{"formula": "OH-terminated α-cristobalite SiO2(101) with 4.9 OH nm⁻² as single silanols", "case": "reaction Zr-O-H* + Ti(OMe)4 → Zr-O-Ti(OMe)3* + MeOH (next cycle's ligand exchange; following O-H* + ZrCl4 → O-ZrCl3* + HCl and then O-ZrCl3* + H2O → O-ZrCl2(OH)* + HCl and then O-ZrCl2(OH)* + H2O → O-ZrCl(OH)2* + HCl and then O-ZrCl(OH)2* + H2O → O-Zr(OH)3* + HCl; the grafted Zr is bonded to one O and one OH of the surface), 1.63 nm² surface cell", "xc": "r2SCAN+rVV10", "length of the new Ti-O bond in the product [Å]": 1.75}